| formula | symmetry | system | theory | remark | result |
|---|---|---|---|---|---|
| ordered Hf0.5Zr0.5N | P-3m1, trigonal | under uniaxial strain of -0.75% in the [11-20] direction | DFT (LDA) | - | D(E) averaged from about 0.2 eV below to about 0.2 eV above EF 0.277 states/eV per atom; strain-induced change in total energy 1.059 meV per atom; uniaxial stress (+ tensile, − compressive) -3.700 GPa |
| Co5C8 | F-43m, cubic | - | optB88-vdW | doubtful | D(E) averaged from about 0.4 eV below to about 0.4 eV above EF 0.592 states/eV per atom |